Computed values

AlBN2, (11-20) film, about 9 Å thick ({110} on the underlying cubic axes), with Sb for the outermost N; GGA-PBE; conduction band minimum below the vacuum level 3.64 eV